With r2SCAN, intrinsic part, bands filled at 300 K, we obtain for Cu6ZnAl3 [P21/m, no. 11] (remark: two meshes differ by 55) a r2SCAN spin Hall conductivity with spin polarization parallel to the spin current of 29 ħ/e S/cm.